DFT results

hexagonal aluminum iodate (space group P63) was studied in r2SCAN, where its magnetization M equals 0.00 μB per atom.

CrGeTe2 (space group P4/mmm) was studied in r²SCAN+rVV10, where its magnetization M equals 1.00 μB per atom.

Within r2SCAN, trigonal BeMg2AsBrCl2 (space group P-3m1) is found to have a magnetization M of 0.00 μB per atom.

Within r²SCAN+rVV10, trigonal ZnIr2Sr2 (space group P-3m1) is found to have a magnetization M of 0.00 μB per atom.